TiVGe (titanium vanadium germanide) (I4/mmm) was studied in r2SCAN meta-GGA (remark: metallic, and in good metals electrons carry most of the heat), where its K/G equals 2.07, its speed of sound (longitudinal) equals 6.13 km s⁻¹, its transverse sound velocity equals 3.32 km s⁻¹, its Debye sound velocity vD equals 3.71 km s⁻¹, its T_Debye equals 447 K and its lower limit of lattice thermal conductivity equals 1.2 W/m-K. Within r2SCAN+U, MgNiO3 (magnesium nickel oxide) (Pnma) is found to have a K/G of 1.75, a speed of sound (longitudinal) of 8.50 km s⁻¹, a transverse sound velocity of 4.84 km s⁻¹, a Debye sound velocity vD of 5.38 km s⁻¹, a T_Debye of 776 K and a lower limit of lattice thermal conductivity of 2.4 W/m-K. Within r2SCAN meta-GGA, HfNi5P (hafnium nickel phosphide) (P4/mmm) (remark: metallic, and in good metals electrons carry most of the heat) is found to have a K/G of 2.95, a speed of sound (longitudinal) of 5.43 km s⁻¹, a transverse sound velocity of 2.62 km s⁻¹, a Debye sound velocity vD of 2.95 km s⁻¹, a T_Debye of 381 K and a lower limit of lattice thermal conductivity of 1.1 W/m-K. Within r2SCAN+rVV10, CaSn2Te4 (calcium tin telluride) (Cmcm) (remark: metallic, and in good metals electrons carry most of the heat) is found to have a K/G of 1.90, a speed of sound (longitudinal) of 3.36 km s⁻¹, a transverse sound velocity of 1.87 km s⁻¹, a Debye sound velocity vD of 2.08 km s⁻¹, a T_Debye of 195 K and a lower limit of lattice thermal conductivity of 0.39 W/m-K. clinopyroxene NaMnGe2O6 was studied in r2SCAN+U, where its K/G equals 1.95, its speed of sound (longitudinal) equals 5.85 km s⁻¹, its transverse sound velocity equals 3.23 km s⁻¹, its Debye sound velocity vD equals 3.60 km s⁻¹, its T_Debye equals 473 K and its lower limit of lattice thermal conductivity equals 1.3 W/m-K. VNi2P3 (vanadium nickel phosphide) (Pmc21) was studied in r2SCAN meta-GGA (remark: metallic, and in good metals electrons carry most of the heat), where its K/G equals 1.87, its speed of sound (longitudinal) equals 7.10 km s⁻¹, its transverse sound velocity equals 3.97 km s⁻¹, its Debye sound velocity vD equals 4.42 km s⁻¹, its T_Debye equals 572 K and its lower limit of lattice thermal conductivity equals 1.6 W/m-K. C12H16FNO4 (P-1) was studied in r2SCAN+rVV10, where its K/G equals 2.20, its speed of sound (longitudinal) equals 3.84 km s⁻¹, its transverse sound velocity equals 2.04 km s⁻¹, its Debye sound velocity vD equals 2.28 km s⁻¹, its T_Debye equals 335 K and its lower limit of lattice thermal conductivity equals 1.1 W/m-K. Within r2SCAN meta-GGA, the Ca-Au-Zn compound Ca2Au7Zn12 (P-6) (remark: metallic, and in good metals electrons carry most of the heat) is found to have a K/G of 6.08, a speed of sound (longitudinal) of 3.25 km s⁻¹, a transverse sound velocity of 1.20 km s⁻¹, a Debye sound velocity vD of 1.36 km s⁻¹, a T_Debye of 156 K and a lower limit of lattice thermal conductivity of 0.47 W/m-K. C7H12Li2O11S (P-1) was studied in r2SCAN+rVV10, where its K/G equals 1.98, its speed of sound (longitudinal) equals 5.08 km s⁻¹, its transverse sound velocity equals 2.79 km s⁻¹, its Debye sound velocity vD equals 3.11 km s⁻¹, its T_Debye equals 450 K and its lower limit of lattice thermal conductivity equals 1.4 W/m-K. Within r2SCAN+U, Li2CoMn3O8 (R-3m) is found to have a K/G of 1.80, a speed of sound (longitudinal) of 7.03 km s⁻¹, a transverse sound velocity of 3.97 km s⁻¹, a Debye sound velocity vD of 4.42 km s⁻¹, a T_Debye of 612 K and a lower limit of lattice thermal conductivity of 1.8 W/m-K. Within r2SCAN meta-GGA, Ba3In2F12 (barium indium fluoride) (P4/mbm) is found to have a K/G of 2.40, a speed of sound (longitudinal) of 4.27 km s⁻¹, a transverse sound velocity of 2.21 km s⁻¹, a Debye sound velocity vD of 2.47 km s⁻¹, a T_Debye of 298 K and a lower limit of lattice thermal conductivity of 0.79 W/m-K. La2FeCoSi2 (P-4m2) was studied in r2SCAN meta-GGA (remark: metallic, and in good metals electrons carry most of the heat), where its K/G equals 1.40, its speed of sound (longitudinal) equals 3.95 km s⁻¹, its transverse sound velocity equals 2.39 km s⁻¹, its Debye sound velocity vD equals 2.64 km s⁻¹, its T_Debye equals 289 K and its lower limit of lattice thermal conductivity equals 0.66 W/m-K. the Ca-Y-Mg compound CaY3Mg6 (P21/m) was studied in r2SCAN meta-GGA (remark: metallic, and in good metals electrons carry most of the heat), where its K/G equals 1.68, its speed of sound (longitudinal) equals 5.01 km s⁻¹, its transverse sound velocity equals 2.88 km s⁻¹, its Debye sound velocity vD equals 3.20 km s⁻¹, its T_Debye equals 317 K and its lower limit of lattice thermal conductivity equals 0.66 W/m-K. Within r2SCAN meta-GGA, Fe3B2 (iron boride) (P4/mbm) (remark: metallic, and in good metals electrons carry most of the heat) is found to have a K/G of 1.47, a speed of sound (longitudinal) of 7.91 km s⁻¹, a transverse sound velocity of 4.73 km s⁻¹, a Debye sound velocity vD of 5.23 km s⁻¹, a T_Debye of 753 K and a lower limit of lattice thermal conductivity of 2.3 W/m-K. Ti2Ni2Zn3 (R-3m) was studied in r2SCAN meta-GGA (remark: metallic, and in good metals electrons carry most of the heat), where its K/G equals 2.94, its speed of sound (longitudinal) equals 5.21 km s⁻¹, its transverse sound velocity equals 2.52 km s⁻¹, its Debye sound velocity vD equals 2.83 km s⁻¹, its T_Debye equals 352 K and its lower limit of lattice thermal conductivity equals 0.99 W/m-K. Within r2SCAN meta-GGA, Ba2Sr6IrPt (Fm-3m) (remark: metallic, and in good metals electrons carry most of the heat) is found to have a K/G of 1.77, a speed of sound (longitudinal) of 3.00 km s⁻¹, a transverse sound velocity of 1.70 km s⁻¹, a Debye sound velocity vD of 1.89 km s⁻¹, a T_Debye of 159 K and a lower limit of lattice thermal conductivity of 0.28 W/m-K.